formula & space group & system & theory & result \\
\hline
AlBNAs & No. 187 & +1% biaxial strain parallel to (0001) & PBE+D3 & volume 16 Å³ per atom \\
Zr2SeTe3 & No. 156 & +0.5% biaxial strain parallel to (0001) & rev-vdW-DF2 & strain normal to the (0001) plane -0.289 % \\